DFT results

monoclinic strontium lutetium bismuth oxide (Sr<sub>2</sub>LuBiO<sub>6</sub>) (C2/m), neutral antisite Bi on the Sr sublattice (BiSr), 30-atom cell by PBEsol → theoretical largest energy gap near the Fermi level 1.450 eV, theoretical gap between the highest occupied and lowest unoccupied levels 0.000 eV
rhombohedral Cd<sub>3</sub>Mg<sub>2</sub>S<sub>4</sub>Te (R3m) by r²SCAN → hole conductivity effective mass (directional harmonic mean) 0.488 m0
monoclinic RhSc<sub>2</sub>GeSi (C2/m), neutral Ge vacancy (VGe), 30-atom cell, from the pure elements by PET-OMat-S (machine-learned potential) → defect formation enthalpy ΔH<sub>f</sub> 2.7 eV
CoRuCu10 (Cm) by LDA → near-Fermi-level density of states (DOS, window half-width ≈ 0.4 eV) 0.680 states/eV per atom, spin polarization around the Fermi energy -16.63 %, highest spin moment of any atom 1.287 μB
tetragonal intermetallic CaMgY<sub>2</sub> (P4/mmm) by PBEsol → lowest zone-centre optic mode frequency (negative when imaginary) 103.8 cm⁻¹
tetragonal NbSiSb (P4/nmm), (100) facet, 7.3 Å film by r²SCAN → near-Fermi-level density of states (DOS, window half-width ≈ 0.2 eV) 0.580 states/eV per atom
tetragonal intermetallic Ti<sub>2</sub>Fe (I4/mmm), (110) facet, 8.3 Å film by HSE12 → near-Fermi-level density of states (DOS, window half-width ≈ 0.2 eV) 0.343 states/eV per atom
orthorhombic Mn<sub>2</sub>LaSiN (Cmcm), Bi dopant on a Mn site (BiMn), 1 in 12 by HSE06 (remark: not the ground state; doubtful: it includes the strain energy of another functional's geometry) → substitution energy 2.9 eV
Mg2Rh5AlB2 (P4/mbm), Ga substituting for B, 1 in 8 by r²SCAN → near-Fermi-level density of states (DOS, window half-width ≈ 0.4 eV) 0.272 states/eV per atom
monoclinic intermetallic MgAg<sub>3</sub> (C2/m), neutral antisite Mg on the Ag sublattice (MgAg) (site 3 of 3), 32-atom cell by vdW-DF-C09 → near-Fermi-level density of states (DOS, window half-width ≈ 0.4 eV) 0.270 states/eV per atom
tetragonal Sc<sub>4</sub>PS<sub>4</sub> (I4/m) by r²SCAN → near-Fermi-level density of states (DOS, window half-width ≈ 0.4 eV) 0.305 states/eV per atom
monoclinic Pt<sub>3</sub>Hf<sub>2</sub>S<sub>7</sub>Se<sub>3</sub> (Cm), freestanding sheet, 1 layer by HSE06+D3(BJ) (remark: doubtful: it includes the strain energy of another functional's geometry) → formation energy from the elements -0.8 eV per atom